First-principles data

antifluorite sodium sulfide, under 1.5 GPa pressure by DFT (LDA) → computed minimum vertical band gap 2.442 eV
trigonal AuCuSn2 in No. 164 by DFT-PBEsol → minimum optical phonon frequency ω_min at the Γ point (imaginary modes negative) 84.04 1/cm, phonon-limited basal-plane resistivity at 300 K 6.904 micro-ohm cm, phonon-limited electrical resistivity ρc at 300 K 10.05 micro-ohm cm, EPC constant λ 0.387, 300 K electron mean free path 13.51 nm
α-gallium nitride by HSE06@PBE → computed minimum vertical band gap 3.197 eV; vs experiment: band gap = 3.36 eV (hexagonal, 300 K)
rhombohedral antimony in No. 166, (0001) plane strained biaxially by +1% by SevenNet-0 (machine-learned potential) → E_strained − E_unstrained 1.161 meV/atom, average in-plane stress (tensile positive) 0.563 GPa
tetragonal CMoN2Ti2 in No. 107 by DFT (r2SCAN) → electronic density of states near the Fermi level (within about 0.2 eV) 0.422 states/eV per atom, direction-averaged Drude plasma frequency 6.248 eV, basal-plane Drude plasma energy ħω_p 7.468 eV, free-carrier plasma energy in the c direction 2.359 eV, bulk resistivity × MFP, directional mean 7.920 10⁻¹⁶ Ω m², (ρλ)_ab 5.696 10⁻¹⁶ Ω m²
tetragonal AlCdInSe4 in No. 82 by DFT-PBEsol → εs 10.4
cubic cadmium telluride, uniaxially strained by +1.6% along [110] by hybrid DFT (HSE06) → computed energy band gap 1.51 eV; vs experiment: unstrained CdTe (cubic, F-43m): band gap = 1.44 eV (direct)
rhombohedral HgO2Sr in No. 166, (0001) plane strained biaxially by +0.75% by DFT (r2SCAN) → ε⊥ (normal to the (0001) plane) -0.376 %